Formula	Space group	Theory	me* [m₀]
ZnTiNb2O8 (zinc titanium niobium oxide)	P2	r2SCAN+rVV10, without spin-orbit coupling, over all directions	3.75